| formula | symmetry | case | method | remark | result |
|---|---|---|---|---|---|
| TaW₂Mo₃ | P4/mmm | Ti replacing Ta, 1 in 4 | r²SCAN | - | lattice constant a 3.169 Å; lattice constant c 9.546 Å; mean distance from the doped site to its 8 nearest neighbours 2.771 Å; change in volume per atom -0.510 % |
| Mo₂IrCo | P4/mmm | (110) face, 3.8 Å film | HSE06 | doubtful | density of states within about 0.2 eV of the Fermi level 0.725 states/eV per atom |